Computed values

[r2SCAN with HSE06 band edges] film of YPt2 on CdSe(0001) (remark: this method failed its lab check): electron injection barrier = -0.44 eV, hole injection barrier = 1.85 eV
[r2SCAN+rVV10] monoclinic ScAl3N4(010)/fcc Pt(111) (remark: this method missed its lab check): high-frequency relative permittivity ε∞ of the film normal to the interface = 4.81
[r2SCAN+rVV10 with HSE06 band edges] tetragonal AlGaAs2(100) [zincblende (110)] on cubic CrN(100): valence band discontinuity ΔEv (positive if higher in AlGaAs2) = 0.59 eV, conduction band discontinuity ΔEc (positive if higher in AlGaAs2) = 0.73 eV
[DFT-r2SCAN] VSb2 on 6H-SiC(0001): interfacial energy = 1.88 J/m2
[DFT-r2SCAN] CrTc/ZrO2 gate stack (remark: a learned potential made the glass; this method failed a lab check: effective work function on HfO₂): metal gate effective work function = 4.120 eV
[DFT-r2SCAN] film of LaRu2 on 6H-SiC(0001): interfacial energy = 0.55 J/m2
[r2SCAN with HSE06 band edges] film of NbNi3 on GaSb(110) (remark: this method failed its lab check): electron injection barrier = 0.26 eV, hole injection barrier = 0.28 eV
[a dielectric-dependent hybrid with spin–orbit coupling] La0.5Bi0.5Sc0.5In0.5O3/Ba0.5Ca0.5Hf0.5Sn0.5O3 heterostructure, strained to Ba0.5Ca0.5Hf0.5Sn0.5O3 (001) (remark: this method failed a lab check: barrier for electrons): conduction band discontinuity ΔEc (positive if higher in Ba0.5Ca0.5Hf0.5Sn0.5O3) = 1.067 eV
[r2SCAN+rVV10 with HSE06 band edges] Pd(111)/Ti-ended PbTiO3(100) (tetragonal perovskite type) interface: electron injection barrier = 1.32 eV
[r2SCAN+rVV10] Pnma GeS(100) on Cmc21 Mg2PN3(100): work of separation (WoS) = 0.91 J/m2, shortest interatomic distance across the interface = 2.00 Å, potential step due to the interface dipole = 1.64 eV
[r2SCAN with HSE06 band edges] film of AuCu3 on InAlAs2(001) (remark: this method failed its lab check): electron injection barrier = 0.77 eV, hole injection barrier = 0.59 eV
[r2SCAN+rVV10] MAX-phase Ti2AlN(0001)/NaCl-type HoAs(100): work of separation (WoS) = 2.59 J/m2, shortest interatomic distance across the interface = 2.56 Å, interfacial contact potential = 0.85 eV
[r2SCAN+rVV10] tetragonal HgCdTe2(001) [zincblende (100)]/sodalite-type Ca4Al6O13(100): work of separation (WoS) = 0.45 J/m2, shortest interatomic distance across the interface = 2.39 Å, potential step due to the interface dipole = 0.73 eV
[r2SCAN+rVV10] I41/amd HfSiO4(101) on Fm-3m K2O(110): work of separation (WoS) = 2.58 J/m2, shortest interatomic distance across the interface = 1.94 Å, potential step due to the interface dipole = 2.74 eV
[r2SCAN+rVV10 with HSE06 band edges] cubic Si(110) on cubic AgSbF6(110): valence band discontinuity ΔEv (positive if higher in Si) = 1.92 eV, conduction band discontinuity ΔEc (positive if higher in Si) = -0.30 eV
[r2SCAN with HSE06 band edges] CaRu/HfO2 gate stack (remark: a learned potential made the glass; doubtful): hole injection barrier = 4.553 eV